Computed values

We ran HSE06 on rhombohedral S2 Se1 Te1 Zn4 (space group R3m) and found that its mean electron effective mass is 0.16 m_e.
When tetragonal As7 Ga2 In5 (space group I-4m2) is calculated with r2SCAN+D3(BJ) (remark: doubtful: the gap is so narrow that the bands may be inverted), the mean electron effective mass is 0.02 m_e.
We ran AM05 on rhombohedral Cl6 Cu2 Na1 Sc1 (space group R-3) (remark: doubtful) and found that its mean electron effective mass is 2.96 m_e.
We ran PBEsol on tetragonal Al2 Au1 Cu1 S4 (space group I-4) and found that its mean electron effective mass is 0.18 m_e.
When tetragonal Ag1 Ca2 O4 Sc1 (space group P4/mmm) is calculated with PBEsol, the mean electron effective mass is 0.99 m_e.
When rhombohedral Br2 Fr1 K1 (space group R-3m) is calculated with PBEsol, the mean electron effective mass is 0.34 m_e.
When rhombohedral N2 Si1 Zn1 (space group R3m) is calculated with PBEsol+U, the mean electron effective mass is 0.26 m_e.
We ran PBEsol on cristobalite-like GeSe2 (space group I-42d) and found that its mean electron effective mass is 0.55 m_e.
When BaInAs (space group P3m1) is calculated with LDA, the mean electron effective mass is 0.46 m_e.
When trigonal Pt1 S3 Se3 Sn2 (space group P3m1) is calculated with mTASK, the mean electron effective mass is 0.48 m_e.
We ran r2SCAN on trigonal K1 Sc1 Te2 (space group P-3m1) (remark: doubtful) and found that its mean electron effective mass is 0.79 m_e.
When rhombohedral Br6 Ca1 Li2 Mg1 (space group R3) is calculated with PBEsol, the mean electron effective mass is 0.33 m_e.
When Ba4Po3S (space group Pm-3m) is calculated with PBEsol, the mean electron effective mass is 0.35 m_e.
We ran HSE12 on monoclinic Br3 Cl3 Na2 Te1 (space group Cm) and found that its mean electron effective mass is 1.11 m_e.
We ran PBEsol on hexagonal Ca1 O3 Pd1 (space group P6_3mc) (remark: doubtful) and found that its mean electron effective mass is 3.39 m_e.
When trigonal O6 Sn1 Sr1 W1 (space group P312) is calculated with r2SCAN, the mean electron effective mass is 0.75 m_e.